Simulation summary

Sn3Pb3SeSTe4 [Pm], 1 + 1 superlattice; DFT-PBEsol; formation energy from the elements -0.37 eV atom⁻¹